{"compound": "Hf2HgPbN", "space_group": "P3m1", "method": "r²SCAN", "formation energy [eV/atom]": -0.73}
{"compound": "NaCa2Ir2O7", "space_group": "Cmc21", "system": "(100) surface", "method": "r²SCAN", "remark": "on (100), with the saddle 0.87 eV below the gas", "barrier to splitting gaseous H2O in r2SCAN [eV]": 0.00}
{"compound": "Ba1 La4 Ni1 S4", "space_group": "Cmcm, #63", "method": "r²SCAN", "density [g/cm³]": 5.49, "cohesive energy [eV/atom]": 5.36, "states at Fermi level [per eV per atom]": 0.574}
{"compound": "MgZrRh2", "space_group": "P4/mmm", "method": "r²SCAN", "bulk modulus [GPa]": 146}
{"compound": "Mg1 S1", "space_group": "P6₃/mmc, #194", "method": "HSE", "calculated least direct gap [eV]": 4.00, "density [g/cm³]": 2.22, "energy above competing phases [meV/atom]": 38, "experimental value": "Mg1 S1 (cubic, Fm-3m): density 2.68 g/cm³ (theoretical density)"}
{"compound": "O3 Sr1 Zr1", "space_group": "R3̄, #148", "system": "(0001) slab", "method": "the study of adsorption in HSE06+D4 (starting from r²SCAN's structures)", "adsorption energy of F by HSE06+D4 [eV]": 1.42}
{"compound": "Cu1 Hf3 O24 V8", "space_group": "P1̄, #2", "method": "PBE0", "volume [Å³/atom]": 13.4}
{"compound": "As6 Pd2 Rh1", "space_group": "P2₁/c, #14", "method": "r²SCAN", "volume [Å³/atom]": 18.4}
{"compound": "Hg10 Mg1 S8 Se4 Tc1", "space_group": "P1, #1", "system": "(1 0 0) slab", "method": "r²SCAN+rVV10", "surface energy [J/m2]": 0.37}
{"compound": "B8 Hf1 Ho2 Sc1", "space_group": "P6/mmm, #191", "system": "(101̄4) slab", "method": "GGA-PBEsol", "work function [eV]": 3.60}
{"compound": "Ga3 Ni2 Pt1", "space_group": "P6/mmm, #191", "method": "r²SCAN", "density [g/cm³]": 9.57, "energy above competing phases [meV/atom]": 0, "cohesive energy [eV/atom]": 4.41, "states at Fermi level [per eV per atom]": 0.33}
{"compound": "Si3 W5", "space_group": "P4/nmm, #129", "method": "r²SCAN", "formation energy [eV/atom]": -0.17, "experimental value": "Si3 W5 (I4/mcm): formation enthalpy -170 kJ/mol"}